WTaN (#129); optPBE-vdW; density of states N(E) averaged over approximately E_F ± 0.2 eV: 0.263 states/eV per atom
Ag4RuTi3 (#123); r2SCAN+D3(BJ)-ATM; density of states N(E) averaged over approximately E_F ± 0.2 eV: 0.659 states/eV per atom; spin polarisation near the Fermi level: 9.45 %; maximum atom-resolved spin moment: 0.868 Bohr magnetons
FeVNb (#74), +2.4% equibiaxial strain in (010); r2SCAN meta-GGA (remark: doubtful); density of states N(E) averaged over approximately E_F ± 0.2 eV: 0.834 states/eV per atom; spin polarisation near the Fermi level: 27.12 %; maximum atom-resolved spin moment: 2.078 Bohr magnetons; E(ε) − E(0): -65.76 meV atom⁻¹; average in-plane stress (tensile positive): -2.188 GPa
Ru2IrCuAl2 (F222); r2SCAN+SOC; density of states N(E) averaged over approximately E_F ± 0.2 eV: 0.806 states/eV per atom
Al3RhCa2 (#166); r2SCAN+SOC; density of states N(E) averaged over approximately E_F ± 0.2 eV: 0.464 states/eV per atom
Pt5Ca (#191), lattice fixed to that of CePt5; r2SCAN meta-GGA; density of states N(E) averaged over approximately E_F ± 0.2 eV: 0.578 states/eV per atom
Ga4AlN2As3 (R3m); optB86b-vdW; density of states N(E) averaged over approximately E_F ± 0.2 eV: 0.110 states/eV per atom
Ir3Pd3GeSi2 (#174), lattice fixed to that of Pd3Ni3GeSi2; HSE06 hybrid DFT; density of states N(E) averaged over approximately E_F ± 0.2 eV: 0.430 states/eV per atom
Co2NiSi6 (P-3m1); HSE06 hybrid DFT; density of states N(E) averaged over approximately E_F ± 0.2 eV: 0.172 states/eV per atom
Co3NbS4 (#215); PBEsol+SOC (remark: not the ground state); density of states N(E) averaged over approximately E_F ± 0.2 eV: 0.758 states/eV per atom; maximum atom-resolved spin moment: 1.811 Bohr magnetons; maximum absolute site-resolved orbital moment m_orb: 0.138 Bohr magnetons
Ni3W (#221); OFR2; density of states N(E) averaged over approximately E_F ± 0.2 eV: 1.350 states/eV per atom; average electron speed at the Fermi level: 1.871 10⁵ m/s; spin polarisation near the Fermi level: 51.64 %; maximum atom-resolved spin moment: 0.711 Bohr magnetons
Ge3S2Se4 (P-3m1); BEEF-vdW; density of states N(E) averaged over approximately E_F ± 0.2 eV: 0.220 states/eV per atom
WZr3Ti2C3 (#156); r2SCAN meta-GGA; density of states N(E) averaged over approximately E_F ± 0.2 eV: 0.745 states/eV per atom
Ga2Ir2Gd (#139); WC; density of states N(E) averaged over approximately E_F ± 0.2 eV: 0.532 states/eV per atom; spin polarisation near the Fermi level: -13.50 %; maximum atom-resolved spin moment: 6.966 Bohr magnetons
InAg3Sr2 (#8), lattice fixed to that of Ba2Ag3In; r2SCAN+D3(BJ); density of states N(E) averaged over approximately E_F ± 0.2 eV: 0.554 states/eV per atom
Ru2LaSi2N (#139), uniaxially strained by +3% along [110]; DFT (PBEsol); density of states N(E) averaged over approximately E_F ± 0.2 eV: 0.260 states/eV per atom; E(ε) − E(0): 7.216 meV atom⁻¹; tension-positive uniaxial stress: 4.927 GPa
IrNb (#11); HSEsol; density of states N(E) averaged over approximately E_F ± 0.2 eV: 0.514 states/eV per atom; average electron speed at the Fermi level: 6.065 10⁵ m/s
InAg2Ni (#139), lattice fixed to that of AuAg2In; r2SCAN+rVV10; density of states N(E) averaged over approximately E_F ± 0.2 eV: 0.490 states/eV per atom; maximum atom-resolved spin moment: 0.000 Bohr magnetons
Mg4CuGa (I422), -1.5% biaxial strain in the (100) plane; HSE06 hybrid DFT; density of states N(E) averaged over approximately E_F ± 0.2 eV: 0.354 states/eV per atom; average in-plane stress (tensile positive): -0.315 GPa
Co2GaGe (Fm-3m); r2SCAN meta-GGA; density of states N(E) averaged over approximately E_F ± 0.2 eV: 0.322 states/eV per atom; average electron speed at the Fermi level: 6.245 10⁵ m/s; spin polarisation near the Fermi level: 21.96 %; maximum atom-resolved spin moment: 0.826 Bohr magnetons
AgCu (P63/mmc), on the lattice of SnCu; DFT (PBEsol); density of states N(E) averaged over approximately E_F ± 0.2 eV: 0.300 states/eV per atom; average electron speed at the Fermi level: 7.859 10⁵ m/s; direction-averaged Drude plasma frequency: 6.229 eV; basal-plane Drude plasma energy ħω_p: 5.845 eV; free-carrier plasma energy in the c direction: 6.934 eV; product of resistivity and electron mean free path, averaged over directions: 12.60 10⁻¹⁶ Ω m²
ordered HfS0.5SeTe0.5 (#156); PBEsol+SOC; density of states N(E) averaged over approximately E_F ± 0.2 eV: 0.203 states/eV per atom
Ni6CuNb (#65), under 4 GPa; BEEF-vdW; density of states N(E) averaged over approximately E_F ± 0.2 eV: 1.080 states/eV per atom
rocksalt scandium monoselenide, +1.5% equibiaxial strain in (110), other strain components zero; WC+SOC; density of states N(E) averaged over approximately E_F ± 0.2 eV: 0.663 states/eV per atom; average electron speed at the Fermi level: 6.115 10⁵ m/s
B2 RuV (#221), -1.5% equibiaxial strain in (110); DFT (PBEsol); density of states N(E) averaged over approximately E_F ± 0.2 eV: 1.547 states/eV per atom; average electron speed at the Fermi level: 3.084 10⁵ m/s; E(ε) − E(0): 7.103 meV atom⁻¹; average in-plane stress (tensile positive): -6.086 GPa
GaTiSr2N (#123); r2SCAN+SOC; density of states N(E) averaged over approximately E_F ± 0.2 eV: 0.317 states/eV per atom; maximum atom-resolved spin moment: 0.943 Bohr magnetons; maximum absolute site-resolved orbital moment m_orb: 0.025 Bohr magnetons
Al3Rh (#194); DFT-LDA; density of states N(E) averaged over approximately E_F ± 0.2 eV: 0.214 states/eV per atom
InCuNi2 (#123); HSE12s; density of states N(E) averaged over approximately E_F ± 0.2 eV: 0.222 states/eV per atom; G_H: 58.00 GPa; E_Hill: 153.0 GPa; elastic tensor component C11: 201.4 GPa; elastic tensor component C12: 87.44 GPa; elastic tensor component C13: 129.7 GPa
Al3PtWTi (#38), uniaxially strained by -3% along [010]; WC; density of states N(E) averaged over approximately E_F ± 0.2 eV: 0.318 states/eV per atom
ZnPdMgSr (#160); r2SCAN meta-GGA; density of states N(E) averaged over approximately E_F ± 0.2 eV: 0.505 states/eV per atom; average electron speed at the Fermi level: 6.432 10⁵ m/s; direction-averaged Drude plasma frequency: 5.373 eV; basal-plane Drude plasma energy ħω_p: 6.062 eV; free-carrier plasma energy in the c direction: 3.621 eV; product of resistivity and electron mean free path, averaged over directions: 13.23 10⁻¹⁶ Ω m²
Cd2Al2Ba (#139); TM; density of states N(E) averaged over approximately E_F ± 0.2 eV: 0.429 states/eV per atom
AlCoRuHf (#216); PBEsol+SOC; density of states N(E) averaged over approximately E_F ± 0.2 eV: 0.116 states/eV per atom